Computed values

## Sr₇Hf(BO₃)₆ (R3̄), La-for-Sr substitution, 3a site (0, 0, 0), most favorable growth conditions for the defect
r²SCAN with HSE06 band edges results
remark: further charges may be stable
formation energy (EF = Eg/2): -0.49 eV

## Ba₆SrZr(BO₃)₆ (R3̄), K-for-Ba substitution
r²SCAN with HSE06 band edges results
remark: further charges may be stable
number of unpaired electrons in the 0 charge state: 1
number of unpaired electrons in the -1 charge state: 0.00

## Y2ZnS4 (Pnma), interstitial Y, in the growth that favours it most
r²SCAN with HSE06 band edges results
remark: further charges may be stable
formation energy (charge +3, Fermi level at VBM): -4.53 eV
formation energy (charge +2, Fermi level at VBM): -2.43 eV
formation energy (charge +1, Fermi level at VBM): 0.15 eV

## Mn3CoAl4 (P4/mmm), (104) surface, ending in Mn3CoAl4 over Mn3CoAl4
DFT (r2SCAN) results
surface relaxation Δz of the outer Al atoms (relative to the slab center, outward positive): 0.10 Å
surface relaxation Δz of the outer Mn atoms (relative to the slab center, outward positive): 0.00 Å
surface relaxation Δz of the outer Co atoms (relative to the slab center, outward positive): 0.02 Å

## ZnTe, defect pair of a P-for-Te substitution and a vacancy on the Te sublattice
DFT (r2SCAN) results
remark: P_Te–v_Te can rearrange into a lower defect
metastable donor level (1+/0) above Ev: 1.47 eV

## ordered Zr₀.₇₅Ti₀.₂₅O₂ (I4̄2m), native O interstitial, growth conditions most conducive to defect formation
r²SCAN with HSE06 band edges results
remark: further charges may be stable
formation energy (EF = Eg/2): 2.64 eV

## L12 TaRh3 (Pm-3m), (110) surface, ending in half a plane of Rh over TaRh
DFT (r2SCAN) results
direction-averaged surface stress (tensile positive): 1.5 N/m

## A-type Gd₂O₃(0001) surface, outermost layer O, subsurface Gd
DFT (r2SCAN) results
surface relaxation Δz of the outer O atoms (relative to the slab center, outward positive): 0.02 Å